Simulation summary

VN (space group P$\bar{6}$m2), Ti$_{i}$ migration by optB86b-vdW on r2SCAN geometries (remark: not checked against measurements; a lower path may be missing) → migration energy in the (001) plane 1.09 eV, formation energy of the highest transition state for Ti migration, referenced to bulk Ti 9.75 eV, direct interstitial hopping barrier (no intermediate substitutional configuration) 1.23 eV
zinc-blende Si$_{0.5}$Ge$_{0.5}$ (space group F$\bar{4}$3m), vacancy-B pair (Va$_{Si}$–B$_{Si}$), an ordered alloy, net spin 1 μB at charge -2 and 0 μB at charge -3 by HSE06 (remark: the spin is unsure; the same atoms are lower as another defect; the pair isn't bound at some charges) → ε(-2/-3) − E$_{v}$ 1.04 eV, E$_{c}$ − ε(-2/-3) 0.06 eV
a-SiO$_{2}$ surface model carrying 1.4 free OH per square nanometre, one impact of a neutral 5 eV F atom, incident along the normal, on a line that passes 0.34 Å from O 0.6 Å below the top and 1.46 Å from Si 1.2 Å below the top, slab at 0 K, depths below the host's highest atom, negative above it by r2SCAN molecular dynamics (remark: the total energy wasn't well conserved; one trajectory, not a mean; a learned potential made the glass) → ΔE$_{pot}$(t = 1.3 fs) -0.08 eV, ΔE$_{pot}$(t = 10 fs) -0.27 eV, ΔE$_{pot}$(t = 18.7 fs) 0.56 eV, ΔE$_{pot}$(t = 24.5 fs) 2.12 eV, ΔE$_{pot}$(t = 41.7 fs) 2.10 eV, ΔE$_{pot}$(t = 59.7 fs) 1.78 eV
gaseous AuCl3, name: gold trichloride by binary-encounter-Bethe (BEB) theory on G0W0 levels//ωB97X-D3(BJ) (remark: not checked against measurements) → total cross section for ionization by electron impact at 12 eV 0.216 Å², total cross section for ionization by electron impact at 15 eV 2.11 Å², total cross section for ionization by electron impact at 20 eV 5.85 Å², total cross section for ionization by electron impact at 30 eV 10.9 Å², total cross section for ionization by electron impact at 50 eV 14.9 Å², total cross section for ionization by electron impact at 70 eV 15.7 Å²
interstitial O near the interface of amorphous HfO2 on amorphous InGaZnO4, 1.1 Å into the amorphous InGaZnO4 from interface 1, bonded to 1 Hf + 1 O + 1 Zn at charge +2, bonded to 2 In + 1 Zn at charge -2 by HSE06 (remark: one site in one model; a metastable level; includes a wider rearrangement of the stack; the defect moves or rebonds away from this site; not converged with the cell's size; this method missed its lab check) → E$_{t}$ − E$_{v}$ (+2/+1), a-InGaZnO$_{4}$ 1.42 eV, trap level (+2/+1) below E$_{C}$ of a-InGaZnO$_{4}$ 1.20 eV, E$_{t}$ − E$_{v}$ (+2/+1), a-HfO$_{2}$ 1.17 eV, trap level (+2/+1) below E$_{C}$ of a-HfO$_{2}$ 4.39 eV, E$_{t}$ − E$_{v}$ (+2/0), a-InGaZnO$_{4}$ 1.29 eV, E$_{t}$ − E$_{v}$ (0/-1), a-InGaZnO$_{4}$ 1.15 eV
ferroelectric LiTaO3 (space group R3c), Nb on Li's site by r²SCAN (remark: this charge state isn't settled) → Bader charge on Nb for defect charge state q = +2 2.31 e, Bader charge on Nb for defect charge state q = +1 2.01 e, Bader charge on Nb for defect charge state q = 0 1.72 e
In-Ga-Zn oxide (amorphous, 1:2:1 metal atomic ratio), O atom (bonded to 1 In, 1 Ga and 1 Zn; 2.83 Å from the defect) at an O vacancy holding two H (charge 0; as two H on metals; the missing O was bonded to 1 In, 1 Ga and 1 Zn; nearest metals Zn at 1.8 Å, Ga at 2.1 Å, In at 2.6 Å, Ga at 3.1 Å and Ga at 3.2 Å) by LAK on r2SCAN geometries (remark: such values missed their lab check; a learned potential made the glass) → ¹⁷O quadrupolar coupling constant C_Q 5.49 MHz
rutile SnO$_{2}$ (space group P4$_{2}$/mnm), Mg on the Sn site, charge -1, 1 unpaired electron, no free-carrier scattering, 1e20 defects/cm³, averaged over directions by r2SCAN + T-matrix and Boltzmann transport (remark: this method missed its lab check on dopants that give free carriers; the defect's scattering is probably a little low; leaves out scattering by the defect's spin or reorientation; the change in the bonds probably reaches beyond the atoms calculated; sensitive to a small gap between the defect's levels) → relative decrease in lattice thermal conductivity κ$_{L}$ at room temperature 31 %, extra thermal resistivity at room temperature 9.6 m K/kW
SiC (space group F-43m), N on C's site at the Si core of the 90° Shockley partial, Burgers vector 1/6⟨112⟩, line along ⟨110⟩, glide plane (111), core structure: glide set, with the double-period reconstruction, one defect per 12.3 Å of line by r²SCAN → d$_{NN}$(N) at the dislocation core, q = +1 1.87 Å, net atomic charge of N at the dislocation core from Löwdin population analysis, charge state +1 -0.87 e, distance of the lowest-energy site from the dislocation core centre, charge state +1 3.9 Å, excess Voronoi cell volume in the defect-free core at its preferred segregation site (charge state +1) -3.9 %
Mo(110), with half a layer of O in threefold hollows (2×1), Cl atom (in ClMoO2; bonded to Mo) of the adsorbed product of the step MoO2Cl2 → MoO2Cl* + Cl*, coverage 0.89 per nm² by RPBE ΔSCF on r2SCAN+rVV10 geometries (remark: not checked against measurements; the product may have lower forms) → Cl 2p3/2 binding energy shift relative to Cl bonded to Mo in gas-phase MoO$_{2}$Cl$_{2}$ (work function of the adsorbate-free surface added) -3.35 eV
Ir (space group Fm-3m), randomly placed In atoms on Ir sites, 2.9 per 100 lattice sites by LDA on PBEsol geometries → electronic density of states at the Fermi energy, N(E$_{F}$) 0.89 states/(eV atom)
added cobalt atom in amorphous SiOₓ at x = 1.75, charge +3, Fermi level at mid-gap, mean over cells' lowest sites by HSE06 on r2SCAN geometries (remark: not checked against measurements; the glass is a bond-switching model; charge or spin leaves the guest in some cells) → E$_{sol}$ (ref. free Co atom) 4.28 eV
Pd$_{2}$Si (space group P$\bar{6}$2m), Ta diffusing by the vacancy mechanism, on Pd's site, paired with a vacancy of Pd, rich limits set by the pure elements or spontaneous vacancies, ignoring other compounds by PBEsol on r2SCAN geometries (remark: the same calculation in r2SCAN missed its lab check; diffusion in real samples may be far faster) → activation energy of diffusion with equilibrium vacancies, Pd-rich 3.34 eV, activation energy of diffusion with equilibrium vacancies, Si-rich 2.19 eV
oxidation of the Si-Si bond in the silicon cluster model SiH(SiH$_{3}$)$_{2}$-SiH$_{3}$ by H$_{2}$O$_{2}$ in aqueous solution, 1 further explicit water, etchant at 1 mol/L, multistep oxidation by ωB97M-V/SMD//B3LYP-D4 (remark: this method missed its lab check) → Gibbs free energy of association of the separated reactants into the reactant complex at 25 °C 28.0 kJ/mol, activation free energy from the separated reactants to the first transition state (Si–O bond formation) at 25 °C 138.9 kJ/mol, free energy of the intermediate before bond cleavage with respect to the isolated reactants at 25 °C 133.5 kJ/mol, relative Gibbs energy of TS2 at 25 °C (forming Si–O, breaking Si–Si and O–O, separated reactants = 0) 134.2 kJ/mol, relative free energy of the product complex (PC) at 25 °C, with the sum of the isolated reactants set to zero -456.2 kJ/mol
(100)-oriented germanium (2x1 reconstruction, each dimer atom passivated by one hydrogen atom), ordered monolayer of the alkene C13H26O (Ge-H* + R-CH=CH2 → Ge-CH2CH2R*, R = 11-hydroxyundecyl), 3.13 molecules per nm², 1 per cell by optB88-vdW on rev-vdW-DF2 geometries (remark: not checked against measurements) → per-molecule reaction energy ΔE$_{r}$ (from the uncoated surface and gaseous reactant, ΔE$_{r}$ < 0 favorable) -2.74 eV
gaseous Sn(OH)(acac), name: (acetylacetonato)(hydroxo)tin by binary-encounter-Bethe (BEB) theory on Hartree-Fock orbitals with an ωB97M-V threshold (remark: not checked against measurements) → total cross section for ionization by electron impact at 10 eV 0.293 Å²
In-Ga-Zn oxide (amorphous, 3:1:1 metal atomic ratio), O atom (bonded to 1 In and 2 Ga; 2.60 Å from the defect) at interstitial H (charge -1; as a hydroxyl; nearest metals Ga at 2.6 Å, Ga at 2.7 Å, In at 2.7 Å, In at 2.8 Å and In at 3.2 Å) by HSE06 on r2SCAN geometries (remark: such values missed their lab check; a learned potential made the glass; metals trap two of the electrons, and in HSE06 such forms are almost never as stable as charge +1) → ¹⁷O quadrupolar coupling constant C_Q 4.02 MHz
elementary step CH$_{3}$CH(CH$_{3}$)CH$_{3}$* → CH$_{3}$CH(CH$_{2}$)CH$_{3}$* + H* on the Al/Cu-terminated θ-CuAl$_{2}$(101) surface by rev-vdW-DF2 → C-H bond length in the transition state (breaking bond) 1.63 Å, absolute value of the transition-state imaginary frequency, frozen slab 947 cm⁻¹, net Bader charge on the adsorbate in the activated complex -0.56 e, ZPE correction to the forward barrier -0.18 eV
Ni$_{2}$Al$_{3}$ (space group P$\bar{3}$m1), Cr on the Al site, the lowest of the inequivalent sites, rich limits set by the pure elements or spontaneous vacancies, ignoring other compounds by RPBE on r2SCAN geometries (remark: not checked against measurements) → heat of solution of bulk chromium at the Ni-rich limit 0.87 eV, heat of solution of bulk chromium at the Al-rich limit 1.86 eV
gas-phase ligand exchange Nb((CH3)3CN)(N(CH3)2)3 + Zn(C2H5)2 → Nb((CH3)3CN)(N(CH3)2)2(C2H5) + Zn(N(CH3)2)(C2H5) by ωB97X-D3(BJ) → bond length r(Nb–N) (reactant 1, reacting bond) 2.00 Å, Mayer bond order (MBO) of the reactive Nb–N bond in the first reactant 0.85, atomic charge of Nb in the first reactant from Hirshfeld population analysis 0.78 e, Zn–C bond length (reacting bond, second reactant) 1.96 Å, BO_Mayer(Zn–C) of the reacting bond in reactant 2 0.97, Hirshfeld charge on Zn in the second reactant 0.48 e
gaseous CuCp(PF3), name: (cyclopentadienyl)(trifluorophosphine)copper by binary-encounter-Bethe (BEB) theory on G0W0 levels//ωB97X-D3(BJ) (remark: not checked against measurements) → rate coefficient for ionization by electron impact (Maxwell–Boltzmann distribution, k_BT_e = 2 eV) 7.4e-16 m³/s, rate coefficient for ionization by electron impact (Maxwell–Boltzmann distribution, k_BT_e = 3 eV) 4.6e-15 m³/s, rate coefficient for ionization by electron impact (Maxwell–Boltzmann distribution, k_BT_e = 5 eV) 2.6e-14 m³/s, rate coefficient for ionization by electron impact (Maxwell–Boltzmann distribution, k_BT_e = 10 eV) 1.3e-13 m³/s
PtSSe-on-GaS bilayer, AbbA CaB stacked, with the PtSSe layer ordered Se-Pt-S upward, sites lettered from the bottom, anions in capitals, strained to a common lattice by HSE06-D3(BJ) on r2SCAN+rVV10 geometries (remark: not checked against measurements; sensitive to the layer spacing, which this method didn't relax) → ΔE$_{stack}$ (reference: AbbA BcA) -6.80 meV per unit cell
In-Ga-Zn oxide (amorphous, 4:2:3 metal atomic ratio), In atom (neighbours O at 2.07, 2.12, 2.19, 2.26 and 2.37 Å; H at 2.06 Å; nearest metal Ga at 3.16 Å; 2.06 Å from the defect) at an O vacancy with one H 2.8 Å away (charge 0; as H on metal; the missing O was bonded to 2 In and 1 Ga; the metals nearest to the vacant site are Ga at 1.8 Å, Ga at 2.3 Å, In at 2.4 Å, Zn at 2.5 Å and In at 2.9 Å) by r²SCAN (remark: a learned potential made the glass; it may ionize in a larger cell; this form is never the stable one in HSE06) → s contribution to the local spin moment in the PAW sphere 0.004 electrons, α minus β p-electron population in the atom's PAW sphere 0.007 electrons, net spin of d character in the atom's projector augmented-wave sphere 0.005 electrons
H_i near the Si$_{3}$N$_{4}$/GaN(1$\bar{1}$00) interface, 0.8 Å into the amorphous Si3N4 from interface 2, bonded to 1 N at charge +1, bonded to 1 Ga + 1 Si at charge -1 by HISS (remark: one site in one model; the same calculation in HSE06 missed its lab check) → disproportionation energy U_eff for 2 D^q → D^(q+1) + D^(q−1), q = 0 -3.18 eV